compound & system & method & remark & quadrupole coupling C_Q of ¹⁷O [MHz] & field-gradient asymmetry η \\
\hline
glassy InGaZnO$_4$ & O atom (bonded to 1 In and 2 Ga at 1.89 to 2.20 Å), defect-free quenched configuration #1 & r²SCAN & such values missed their lab check; a learned potential made the glass & 4.93 & 0.32 \\